{"compound": "CCHCO adsorbed on the Ir(100) surface", "method": "rev-vdW-DF2", "shortest adsorbate-to-substrate C–Ir bond distance [Å]": 1.95, "r_max(C–C), adsorbate-internal bonds [Å]": 1.49, "C-H bond length of the adsorbed species [Å]": 1.10, "C-O bond length of the adsorbed species [Å]": 1.20}